Computed values

monoclinic hafnium dioxide (P2₁/c), Sc_{Hf}–Cuᵢ center, defect charge of -2 by DFT (r2SCAN) (remark: such values missed their lab check) => initial-state ΔBE(O 1s) vs. defect-free crystal (single atom at r = 3.1 Å from defect center) -0.41 eV, initial-state O 1s core-level shift (CLS, binding-energy scale) from the perfect lattice for one atom in the shell 3.2 Å from the defect center, ranked 3rd of the shell's 3 site classes by decreasing value -0.46 eV, O 1s BE(defective) − BE(pristine), initial state only, single atom, 2nd highest value of 3 kinds of site at 3.2 Å from the defect centre -0.38 eV, initial-state ΔEB(O 1s), defective minus perfect crystal, for a single atom 3.2 Å from the defect centre (highest signed value of 3 site types there) -0.30 eV, initial-state ΔBE(O 1s) vs. defect-free crystal (single atom at r = 3.6 Å from defect center) -0.48 eV, initial-state ΔBE(O 1s) vs. defect-free crystal (single atom at r = 4.1 Å from defect center) -0.65 eV
monoclinic zirconium oxide, Cl_{O}–Sr_{Zr} center, q = +3, 3-fold coordinated O site, host O–Zr bond lengths 2.05–2.16 Å by DFT (r2SCAN) (remark: such values missed their lab check) => O 1s BE(defective) − BE(pristine), initial state only, single atom, higher-valued of 2 kinds of site at 3.4 Å from the defect centre 1.12 eV, initial-state O 1s core-level binding-energy shift relative to the perfect crystal, averaged over 2 atoms 3.9 Å from the defect center 1.17 eV, initial-state ΔBE(O 1s) vs. defect-free crystal (single atom at r = 4.7 Å from defect center) 0.81 eV, initial-state ΔBE(O 1s) vs. defect-free crystal (single atom at r = 5.7 Å from defect center) 0.87 eV